DFT results

rhombohedral Li3Cr4O8 in R-3m, no. 166
functional: r²SCAN+U
nearest-neighbour Cr–O distance: 1.92 Å
nearest-neighbour Li–O distance: 2.13 Å

orthorhombic LiBaPuSe3 in Cmcm, no. 63
functional: r²SCAN+rVV10
nearest-neighbour Li–Se distance: 2.52 Å
nearest-neighbour Pu–Se distance: 2.89 Å
nearest-neighbour Ba–Se distance: 3.27 Å